## the gas-phase dissociation Ru(CO)(tBu-dad)⁺ (rearranged) → Ru(CO)⁺ + tBu-dad, tBu-dad: 1,4-di-tert-butyl-1,4-diazabutadiene
ωB97M-V//ωB97X-D3(BJ) results
remark: not checked against measurements; far from the other functionals
D(0 K): 4.13 eV

## the gas-phase dissociation TaCl4(hfac)⁺ → TaCl4 + hfac⁺ (rearranged), hfac: hexafluoroacetylacetonato
ωB97M-V//ωB97X-D3(BJ) results
remark: not checked against measurements
D(0 K): 4.27 eV

## the gas-phase dissociation W(CO)4(py)⁺ → W(CO)4 + pyridine⁺, py: pyridine
ωB97M-V//ωB97X-D3(BJ) results
remark: not checked against measurements; far from the other functionals
D(0 K): 4.10 eV

## gas-phase dissociation MoCl5(thf)⁺ → MoCl4(thf)⁺ + Cl, thf: tetrahydrofuran
ωB97M-V//ωB97X-D3(BJ) results
remark: not checked against measurements; far from the other functionals
D(0 K): 1.02 eV